Computed values

beta-PbO (Pbcm) by GW (G₀W₀@PBEsol) → computed energy gap 2.6 eV; vs experiment: band gap = 2.67 eV (orthorhombic, 300 K, indirect)
PtAsF, atomically thin sheet, +3% uniaxial strain in its plane, at right angles to a shortest lattice vector by HSE06 → computed smallest direct gap 3.012 eV
GaAlO3 (R3m), +1.6% biaxial strain in the (11-20) plane, other dimensions held by PBEsol → avg. NN distance rNN 1.909 Å, minimum distance from O to its nearest neighbors 1.789 Å, longest O bond length in the first coordination shell 2.078 Å
AlBP2 (P-4m2) by PBEsol (remark: without LO-TO splitting) → highest phonon wavenumber at q = 0 (without LO–TO splitting) 666 cm^-1